Calculated properties

Task: estimate the r2SCAN result for ScHgCuTe₃ in Cm, no. 8.
Answer: mean distance from the Sc site to its 4 nearest neighbours 2.803 Å

Task: estimate the r2SCAN result for ScAlPAs in Cm.
Answer: mean distance from the Sc site to its 4 nearest neighbours 2.682 Å